LiRuBi2O6 (space group P21/c), Sn substituting for Bi, 1 in 8; r2SCAN (remark: not the ground state); net spin moment of the cell: 11 μB; largest spin moment on one atom: 1.650 μB
Zn2HgS2Te (space group No. 156), chlorine-on-sulfur substitution (Cl_{S}) (next to 1 Hg and 3 Zn), 1 of 8 replaced; r2SCAN; lattice constant a: 4.186 Å; lattice constant c: 10.10 Å; mean distance from the doped site to its 4 nearest neighbours: 2.929 Å; change in volume per atom: 4.235 %
MoCoCaSrO6 (space group No. 82); MS-PBEl (remark: doubtful: it includes the strain energy of another functional's geometry); energy of mixing from Sr2CoMoO6 and Ca2CoMoO6 in the I4/m structure: 6.524 meV/atom
ZrHfCu4Se6 (space group No. 6); mBEEF (remark: doubtful); hole mass (harmonic mean over directions): 0.793 m_e
AlTa2W5 (space group Pm); r2SCAN; bulk modulus: 259 GPa
Cu7In (space group Fm-3m), neutral Cu vacancy (next to 12 Cu), 32-atom cell, In-rich; r²SCAN+D3(BJ)-ATM; formation energy: 1.31 eV
Al2Te3 (space group No. 9); HSE06; shortest distance between two atoms: 2.546 Å
PdTiP, slab model of the (001) surface, ~11 Å thick, indexed on the ordered crystal's axes; r2SCAN; work function: 3.84 eV
Zr2Hf3S6Se4 (space group No. 156), neutral zirconium-site vacancy (V_{Zr}) (next to 6 S), 45-atom cell, chemical potentials of the pure elements; MACE-MPA-0+D3(BJ) (machine-learned potential); formation energy: 6.64 eV
YLa5C3Se3 (space group No. 8); PET-OMat-S (machine-learned potential); volume: 24.1 Å³ per atom
CuZr4Mg (space group No. 123), calcium-on-magnesium substitution (Ca_{Mg}), 1 of 4 replaced; HSE06; substitution energy: 0.91 eV
ZnLu2O4 (space group No. 12); WC; calculated widest gap near the Fermi level: 2.912 eV; calculated gap between filled and empty levels: 2.912 eV
Ru2SrO6 (space group No. 162), fluorine-on-oxygen substitution (F_{O}), 1 of 18 replaced; r2SCAN (remark: doubtful); largest spin moment on one atom: 1.600 μB
Ga4P2AsSb (space group P2221), Ge substituting for P (site 1 of 2), 1 in 8; MS0; calculated gap between filled and empty levels: 0.000 eV
GaIn4NAs4(100) (space group No. 82), 18.2 Å thick layer; HSE06; calculated band gap: 1.06 eV
Ti2ZrN3 (space group No. 164); r2SCAN; lattice constant a: 3.081 Å; lattice constant c: 15.09 Å